HSE06 gives monoclinic Ir6 Pd1 Pt1 Si4 (Pm) (remark: doubtful: it includes the strain energy of another functional's geometry) an enthalpy of formation of -0.64 eV/atom. HSE06 gives monoclinic Ge3 La4 Se3 Y2 (Cm) (remark: doubtful: it includes the strain energy of another functional's geometry) an enthalpy of formation of -1.61 eV/atom. r2SCAN gives orthorhombic Cd3 Mg2 Se4 Te1 (Imm2) an enthalpy of formation of -0.97 eV/atom. N12 predicts that EuHg2 (P6/mmm) (remark: doubtful: it includes the strain energy of another functional's geometry) has an enthalpy of formation of -0.42 eV/atom. r2SCAN gives cubic Au1 Cl6 Cs2 Rh1 (Fm-3m) an enthalpy of formation of -1.29 eV/atom. r2SCAN-L gives orthorhombic SiH3Br (monobromosilane) (Cmc21) (remark: doubtful: it includes the strain energy of another functional's geometry) an enthalpy of formation of -0.29 eV/atom. SevenNet-0 (machine-learned potential) predicts that tetragonal Al4 Ni3 Rh1 (P4/mmm) has an enthalpy of formation of -0.77 eV/atom. r2SCAN+rVV10 gives tetragonal Ge1 Lu1 Pt3 (P4mm) an enthalpy of formation of -0.95 eV/atom.